Task: estimate the EAM (force field) result for delta-Al$_{3}$Pd$_{2}$ [P$\bar{3}$m1] (under biaxial strain of +2% in the (11$\bar{2}$0) plane) (remark: without LO-TO splitting).
Answer: highest-frequency Γ mode without LO–TO splitting 314 cm⁻¹